An O atom (bonded to 3 In and 1 Zn; 3.55 Å from the defect) at an O vacancy holding two H (charge +2; as one H on metal and a hydroxyl; the missing O was bonded to 2 In and 2 Zn; nearest metals Zn at 1.7 Å, Zn at 1.9 Å, In at 2.9 Å, In at 3.4 Å and Ga at 3.5 Å) in amorphous InGaZnO4 (cooled at 270 K/ps) was studied in DFT (r2SCAN) (remark: such values missed their lab check; a learned potential made the glass; includes a lasting rearrangement of the glass), where its C_Q(¹⁷O) equals 3.48 MHz and its electric field gradient asymmetry parameter equals 0.89. An O atom (bonded to 1 In and 2 Ga; 2.41 Å from the defect) at interstitial H (charge +1; as a hydroxyl; nearest metals Ga at 2.4 Å, Ga at 2.4 Å, Ga at 2.7 Å, Ga at 2.8 Å and Ga at 3.0 Å) in amorphous In-Ga oxide (In:Ga = 1:2) was studied in HSE06 on r2SCAN geometries (remark: such values missed their lab check; a learned potential made the glass; includes a lasting rearrangement of the glass), where its C_Q(¹⁷O) equals 5.86 MHz. Within LAK on r2SCAN geometries, an O atom (bonded to 2 In and 1 Zn; 3.94 Å from the defect) at interstitial H (charge -1; as a hydroxyl; nearest metals Zn at 2.3 Å, Zn at 2.4 Å, In at 2.5 Å, In at 2.7 Å and In at 3.3 Å) in amorphous oxide with a metal composition of In:Ga:Zn = 2:1:2 (remark: such values missed their lab check; a learned potential made the glass; metals trap two of the electrons, and in HSE06 such forms are almost never as stable as charge +1; includes a lasting rearrangement of the glass) is found to have a C_Q(¹⁷O) of 3.16 MHz. Within DFT (r2SCAN), an O atom (bonded to 4 In at 2.14 to 2.28 Å) (the lower in coupling of 2 such) in amorphous In2O3 (defect-free, quenched sample 3) (remark: such values missed their lab check; a learned potential made the glass) is found to have a C_Q(¹⁷O) of -3.05 MHz and an electric field gradient asymmetry parameter of 0.55. An O atom (bonded to 4 In; 3.45 Å from the defect) at interstitial H (charge -1; as H on metal; nearest metals Ga at 1.5 Å, In at 2.3 Å, In at 2.9 Å, In at 3.1 Å and In at 3.3 Å) in amorphous oxide with a metal composition of In:Ga:Zn = 2:1:1 was studied in LAK on r2SCAN geometries (remark: such values missed their lab check; a learned potential made the glass; usually not the lowest form at this charge; includes a lasting rearrangement of the glass), where its C_Q(¹⁷O) equals 1.45 MHz. Within DFT (r2SCAN), an O atom (bonded to 2 In and 2 Ga; 3.70 Å from the defect) at interstitial H (charge -1; as H on metal; nearest metals In at 1.8 Å, In at 2.2 Å, Ga at 2.3 Å, In at 2.6 Å and Ga at 3.5 Å) in amorphous InGaO_x (In/Ga = 2/1) (remark: such values missed their lab check; a learned potential made the glass; usually not the lowest form at this charge) is found to have a C_Q(¹⁷O) of 2.79 MHz and an electric field gradient asymmetry parameter of 0.84. Within DFT (r2SCAN), an O atom (bonded to 1 Ga and 3 Zn at 1.87 to 2.38 Å) in amorphous oxide with a metal composition of In:Ga:Zn = 1:1:2 (melt-quench model no. 5, without defects) (remark: such values missed their lab check; a learned potential made the glass) is found to have a C_Q(¹⁷O) of 3.61 MHz and an electric field gradient asymmetry parameter of 0.19. An O atom (bonded to 1 In and 2 Ga; 2.94 Å from the defect) at an O vacancy holding one H (charge -1; as H on metal; the missing O was bonded to 2 In and 2 Zn; nearest metals In at 2.1 Å, Zn at 2.2 Å, Zn at 2.3 Å, In at 2.4 Å and In at 2.8 Å) in amorphous In-Ga-Zn oxide (In:Ga:Zn = 4:2:3) was studied in HSE06 on r2SCAN geometries (remark: such values missed their lab check; a learned potential made the glass; it may ionize in a larger cell; metals trap two of the electrons, and in HSE06 such forms are almost never as stable as charge +1), where its C_Q(¹⁷O) equals 6.35 MHz. Within DFT (r2SCAN), an O atom (bonded to 3 Ga at 1.85 to 1.89 Å) in amorphous GaZnO_x (Ga/Zn = 5/1) (melt-quench model no. 1, without defects) (remark: such values missed their lab check; a learned potential made the glass) is found to have a C_Q(¹⁷O) of 5.42 MHz and an electric field gradient asymmetry parameter of 0.27. Within HSE06 on r2SCAN geometries, an O atom (bonded to 3 In and 1 Zn; 3.02 Å from the defect) at an O vacancy (charge +2; the missing O was bonded to 3 In; nearest metals In at 2.1 Å, In at 2.4 Å, In at 2.5 Å, Ga at 3.1 Å and Zn at 3.5 Å) in amorphous oxide with a metal composition of In:Ga:Zn = 5:1:3 (remark: such values missed their lab check; a learned potential made the glass) is found to have a C_Q(¹⁷O) of 4.02 MHz. An O atom (bonded to 1 In and 2 Ga; 3.00 Å from the defect) at interstitial H (charge +1; as a hydroxyl; nearest metals Ga at 2.5 Å, Ga at 2.5 Å, Ga at 2.7 Å, Ga at 2.7 Å and Ga at 2.8 Å) in amorphous oxide with a metal composition of In:Ga:Zn = 1:4:1 was studied in HSE06 on r2SCAN geometries (remark: such values missed their lab check; a learned potential made the glass), where its C_Q(¹⁷O) equals 5.78 MHz. An O atom (bonded to 2 In and 1 Ga; 3.78 Å from the defect) at interstitial H (charge -1; as a hydroxyl; nearest metals Ga at 2.4 Å, In at 2.5 Å, Ga at 2.8 Å, Ga at 2.9 Å and In at 3.0 Å) in amorphous oxide with a metal composition of In:Ga:Zn = 1:2:1 was studied in HSE06 on r2SCAN geometries (remark: such values missed their lab check; a learned potential made the glass; it may ionize in a larger cell; metals trap two of the electrons, and in HSE06 such forms are almost never as stable as charge +1; includes a lasting rearrangement of the glass), where its C_Q(¹⁷O) equals 5.44 MHz. An O atom (bonded to 3 In and 1 Ga at 2.02 to 2.30 Å) in amorphous oxide with a metal composition of In:Ga:Zn = 4:1:1 (melt-quench model no. 4, without defects) was studied in DFT (r2SCAN) (remark: such values missed their lab check; a learned potential made the glass), where its C_Q(¹⁷O) equals -2.22 MHz and its electric field gradient asymmetry parameter equals 0.58. An O atom (bonded to 2 In and 2 Zn; 3.14 Å from the defect) at interstitial H (charge +1; as a hydroxyl; nearest metals In at 2.4 Å, In at 2.6 Å, In at 2.8 Å, In at 2.9 Å and In at 3.4 Å) in amorphous oxide with a metal composition of In:Ga:Zn = 3:1:2 was studied in LAK on r2SCAN geometries (remark: such values missed their lab check; a learned potential made the glass), where its C_Q(¹⁷O) equals -2.58 MHz. Within LAK on r2SCAN geometries, an O atom (bonded to 1 In and 3 Zn; 3.24 Å from the defect) at an O vacancy holding one H (charge +1; as H on metal; the missing O was bonded to 1 In, 1 Ga and 2 Zn; nearest metals Ga at 1.8 Å, Zn at 2.0 Å, In at 2.1 Å, Zn at 2.7 Å and Zn at 3.0 Å) in amorphous oxide with a metal composition of In:Ga:Zn = 5:1:6 (remark: such values missed their lab check; a learned potential made the glass) is found to have a C_Q(¹⁷O) of 2.64 MHz.